DFT results

At the r2SCAN level, a neutral missing boron atom in EuB₂O₄ (europium(II) metaborate) (space group No. 60) (B-rich) shows an E_f of -0.03 eV.